compound & method & remark & Schottky barrier Φn [eV] & Schottky barrier Φp [eV] \\
\hline
V6C5(0001)/Al5C3N(0001) interface & r2SCAN+rVV10 with HSE06 band edges & this method failed a lab check: a barrier's change between two metals on one substrate & 0.70 & 1.60 \\
ScNi2 on 6H-SiC(0001) & r2SCAN with HSE06 band edges & this method failed its lab check & 1.18 & 1.73 \\